r2SCAN+rVV10 run on tetragonal SnTe2 (tin ditelluride) (space group I4/mmm), antimony incorporated on the tin sublattice, sublattice concentration 1/10 finished: a = 4.380 angstrom, c = 19.84 angstrom, average distance from the dopant site to its 5 nearest neighbors = 3.025 angstrom, ΔV_atom/V_atom = 0.142 %
PBEsol run on orthorhombic AuURbTe3 (space group Cmcm) finished: a = 4.309 angstrom, unit cell dimension b = 16.20 angstrom, c = 11.13 angstrom, ρ_calc = 7.721 g cm⁻³, average distance from each atom to its closest neighbor = 2.932 angstrom, minimum interatomic distance = 2.723 angstrom